Calculated properties

HSE06 predicts that a substitutional selenium impurity at the chlorine site (Se_Cl) in C14H14Cl2N4Zn in P2_1 (position 2a, x/a = 0.39, y/b = 0.02, z/c = 0.13) has a (1+/0) CTL above the VBM of 0.98 eV, a donor ionization energy (1+/0) of 4.30 eV, an acceptor ionization energy (0/1−) of 2.91 eV and a (0/1−) CTL below the CBM of 2.37 eV.
r2SCAN gives fergusonite lanthanum niobate in C2/c a distance to the convex hull of 0.0 meV/atom, an atomisation energy per atom of 7.05 eV per atom and a D_calc of 5.85 g/cm³. In experiments on it, the density is 5.906 g/cm³ (monoclinic, powder, X-ray density, XRD unit cell).
r²SCAN with HSE06 band edges gives Sb on Si's site in FeSi2 in Cmce (site 16g at 0.13 0.23 0.45, in the growth that favours it most) (remark: further charges may be stable) a defect formation enthalpy with the Fermi energy at midgap of 2.39 eV.
r²SCAN with HSE06 band edges gives a substitutional zirconium impurity at the yttrium site (Zr_Y) in rhombohedral yttrium oxyfluoride (in the growth regime where the defect forms most readily) a defect formation enthalpy with the Fermi energy at midgap of -0.80 eV.
r²SCAN with HSE06 band edges predicts that a substitutional sulfur impurity at the oxygen site (S_O) in beta-lithium phosphate (site 4b, x/a = 0.21, y/b = 0.69, z/c = 0.4) has a luminescence band width at 300 K for capture of an electron by the defect with charge +1 of 0.76 eV.
r²SCAN+U+rVV10 predicts that VOBr2 in Immm has an energy of exfoliation of 16.3 meV/Å^2, an exfoliation energy per atom of 53 meV/atom, an ionisation energy of the monolayer of 6.79 eV, a depth of the monolayer conduction band minimum below the vacuum level of 6.44 eV and a monolayer total magnetic moment of 1 μB per formula unit.
r2SCAN gives the (100) surface of AlTiN2 in P4/mmm (ending in half a plane of AlN over TiN) a workfunction of 4.51 eV.
r²SCAN with HSE06 band edges gives a substitutional magnesium impurity at the lithium site (Mg_Li) in Ca7LiGe3H3 in Pnma (in the growth regime where the defect forms most readily) a defect formation enthalpy with the Fermi energy at midgap of 0.52 eV.
r2SCAN gives the (110) surface plane of HfOS (hafnium oxysulfide) in P2_13 (S-terminated, with HfOS beneath) an outward displacement of the outermost S atoms relative to the slab centre of 0.06 angstrom.
HSE06 predicts that a pair made of a substitutional germanium impurity at the yttrium site and a substitutional nitrogen impurity at the oxygen site (Ge_Y–N_O) in cubic yttrium oxide in Ia-3 (remark: some electrons of Ge_Y–N_O(-3) may be the host's own; some electrons of Ge_Y(-2) may be the host's own) has a pairing energy ((Ge_Y–N_O)′′′ from Ge_Y′′ + N_O′, energy released on pairing) of 0.12 eV.
r²SCAN with HSE06 band edges predicts that a substitutional fluorine impurity at the sulfur site (F_S) in Zn2SeS in R3m (in the growth regime where the defect forms most readily) has a defect formation enthalpy with the Fermi energy at midgap of 1.04 eV.
r²SCAN with HSE06 band edges gives a substitutional tellurium impurity at the arsenic site (Te_As) in Ga2Ca5As6 in Pbam (4h site at (0.16, 0.1, 0.5), under the most favorable growth conditions for the defect) a defect formation enthalpy with the Fermi energy at midgap of 1.03 eV.